With HISS + transition-state theory with a kT/h prefactor, we obtain for a near-interface dangling-bond defect on a Si atom bonded to three O atoms, in SiO₂ on (001) silicon (model 2) (2.6 Å into the amorphous SiO2 from interface 1, total charge +1, reaction: Si-H + H on an anion → bare Si + H2) (remark: one path at one site in one model; the same calculation in HSE06 missed its lab check) a base-10 logarithm of the reverse rate constant (s⁻¹) including zero-point energy at 125 °C of 7.9 and a base-10 logarithm of the reverse rate constant (s⁻¹) including zero-point energy at 400 °C of 10.2. Calculations on a Si dangling bond back-bonded to three Si atoms near the HfO₂/Si(001) interface (0.7 Å into the Si from interface 2, the lower (001) face of Si against HfO2, total charge 0, reaction: Si• + HCl → Si-Cl + H) with LC-ωPBE + transition-state theory with a kT/h prefactor (remark: one path at one site in one model; the bonds that change differ from those named; the released atom ends up bonded, not free; an end point may not be fully relaxed; the products have a lower arrangement; not checked against measurements) yield a base-10 logarithm of the reverse rate constant (s⁻¹) including zero-point energy at 125 °C of -2.1 and a base-10 logarithm of the reverse rate constant (s⁻¹) including zero-point energy at 400 °C of 4.3. Calculations on a Si dangling bond bonded to two Si atoms and one O atom near the SiO₂/strained Si₀.₇₅Ge₀.₂₅(001) interface, Si₀.₇₅Ge₀.₂₅ at the in-plane lattice constant of Si (0.7 Å into the Si0.75Ge0.25 from interface 2, total charge 0, reaction: Si• + H2O → Si-OH + H) with r2SCAN+rVV10 + transition-state theory with a kT/h prefactor (remark: one path at one site in one model; the released atom ends up bonded, not free; not checked against measurements) yield a base-10 logarithm of the reverse rate constant (s⁻¹) including zero-point energy at 125 °C of -3.0 and a base-10 logarithm of the reverse rate constant (s⁻¹) including zero-point energy at 400 °C of 3.7. With r2SCAN + transition-state theory with a kT/h prefactor, we obtain for a Si dangling bond (backed by three Si, a centre of the Pb family) near the interface of Si₄O₅N₂ layer on Si(001) (0.9 Å into the Si from interface 1, total charge +1, reaction: Si-H → bare Si + H in a nearby bond) (remark: one path at one site in one model; the products have a lower arrangement; the same calculation in HSE06 missed its lab check) a base-10 logarithm of the reverse rate constant (s⁻¹) including zero-point energy at 125 °C of 8.3 and a base-10 logarithm of the reverse rate constant (s⁻¹) including zero-point energy at 400 °C of 10.4.